Within r²SCAN+rVV10, tetragonal niobium phosphide (001) deposited on triclinic HZO(001) [baddeleyite (001)] is found to have an interface dipole barrier of 0.34 eV.